Calculated properties

We ran HSE on Pb on Ga's site in free-standing monolayer GaSe (remark: such values missed their lab check) and found that its transition level above valence band (+1/0) is 1.44 eV, its transition level below conduction band (+1/0) is 1.40 eV, its transition level relative to the vacuum level (+1/0) is -4.87 eV, its transition level above valence band (0/-1) is 2.02 eV, its transition level below conduction band (0/-1) is 0.83 eV and its transition level relative to the vacuum level (0/-1) is -4.29 eV.
When P on Si's site next to P on Si's site in beta-Si3N4 [P63/m] (net spin 1 μB at charge +1 and 0 μB at charge 0, in a metastable form at charge +1) is calculated with r²SCAN (remark: it has rearranged away from the named sites; one charge is never the lowest (negative U); this method missed its lab check), the transition level above valence band (+1/0) is 1.13 eV and the transition level below conduction band (+1/0) is 3.86 eV.
We ran DD-r2SCAN on an aluminum–aluminum defect pair (AlSi–AlSi) in 3C-SiC [#216] (lowest-energy configuration for each charge state) (remark: not checked against measurements) and found that its transition level above valence band (0/-1) is 0.27 eV, its pressure coefficient of the transition level's height above the valence band (0/-1) is 1 meV/GPa and its pressure coefficient of the transition level's depth below the conduction band (0/-1) is -3 meV/GPa.
We ran PBEsol on r2SCAN geometries on an added Ga atom in a-Ta2O5 (mean of per-cell minimum-energy sites) (remark: not checked against measurements; a learned potential made the glass; a charge between them is left out, as it didn't stay on the guest) and found that its transition level above valence band (+3/+1) is 2.47 eV.
When rhenium substituting for boron (ReB) in zincblende BP is calculated with G0W0 from r2SCAN + r2SCAN relaxation energies (remark: spin-orbit coupling matters here, and is left out; less sure for a partly filled d or f shell; not converged with the cell's size; not checked against measurements), the transition level above valence band (+1/0) is 0.22 eV.
We ran r²SCAN on a magnesium–tin defect pair (MgSi–SnSi) in α-quartz SiO2 (lowest-energy configuration for each charge state) (remark: not checked against measurements) and found that its transition level above valence band (-1/-2) is 2.57 eV, its pressure coefficient of the transition level's height above the valence band (-1/-2) is 46 meV/GPa and its pressure coefficient of the transition level's depth below the conduction band (-1/-2) is 47 meV/GPa.
When Sb on Zn's site in ZnTe [F-43m] (in its lowest form at each charge) is calculated with r²SCAN (remark: not checked against measurements), the transition level above valence band (+1/0) is 1.10 eV, the pressure coefficient of the transition level's height above the valence band (+1/0) is -34 meV/GPa and the pressure coefficient of the transition level's depth below the conduction band (+1/0) is 135 meV/GPa.
We ran r²SCAN on lanthanum substituting for aluminum (LaAl) in alpha-Al2O3 (total magnetization (μB): 1 for q = +1, 0 for q = 0) (remark: this method missed its lab check) and found that its transition level above valence band (+1/0) is 0.30 eV and its transition level below conduction band (+1/0) is 6.85 eV.
When a vacancy of C next to interstitial H in C [Fd-3m] (net spin 2 μB at charge -1 and 1 μB at charge -2) is calculated with HISS (remark: this method missed its lab check), the transition level above valence band (-1/-2) is 4.92 eV and the transition level below conduction band (-1/-2) is 1.10 eV.
We ran HSE on silicon substituting for oxygen (SiO) in rhombohedral LaAlO3 [#167] (remark: r2SCAN misplaces the host's 4f levels; an unsure finite-size correction; the host's gap may be too narrow) and found that its transition level above valence band (+6/+4) is 2.64 eV and its transition level below conduction band (+6/+4) is 2.84 eV.
When interstitial Ni in orthorhombic Sb2Se3 [Pnma] is calculated with G0W0 from r2SCAN + r2SCAN+rVV10 relaxation energies (remark: a lower state may be missing; less sure for a partly filled d or f shell; not converged with the cell's size; not checked against measurements), the transition level above valence band (+1/0) is 0.72 eV.
When iodine substituting for selenium (ISe) in As2Se3 [#12] (at the 4i position with 3 As nearest neighbours at 2.58 Å on average) is calculated with r2SCAN+rVV10 with HSE06 band edges (remark: this method missed its lab check), the transition level above valence band (+1/-1) is 0.76 eV and the transition level below conduction band (+1/-1) is 0.30 eV.
When arsenic substituting for oxygen (AsO) in HfZrO4 [#2] (chemically ordered alloy, 2i lattice site, neighbour shell of 1 Hf, 2 Zr and 1 O with mean radius 2.20 Å) is calculated with HSE (remark: an unsure finite-size correction; the host's gap may be too narrow; not checked against measurements), the transition level above valence band (+7/+5) is 1.17 eV and the transition level below conduction band (+7/+5) is 4.28 eV.
We ran r²SCAN on tellurium substituting for oxygen (TeO) in wurtzite ZnO (total magnetization (μB): 0 for q = +2, 1 for q = +1) (remark: one charge would lose its carrier to a band; this method missed its lab check) and found that its transition level above valence band (+2/+1) is -0.28 eV and its transition level below conduction band (+2/+1) is 1.54 eV.
We ran r²SCAN on a nitrogen–zirconium defect pair (NO–ZrSc) in cubic Sc2O3 (lowest-energy configuration for each charge state) (remark: not checked against measurements) and found that its transition level above valence band (+1/0) is 0.95 eV, its pressure coefficient of the transition level's height above the valence band (+1/0) is -3 meV/GPa and its pressure coefficient of the transition level's depth below the conduction band (+1/0) is 12 meV/GPa.
We ran HSE06 on r2SCAN geometries on an added Co atom in a-MgSiO3 (mean of per-cell minimum-energy sites) (remark: not checked against measurements; a learned potential made the glass) and found that its transition level above valence band (+3/+2) is 0.24 eV, its transition level above valence band (+2/+1) is 3.12 eV and its transition level above valence band (+1/-1) is 4.45 eV.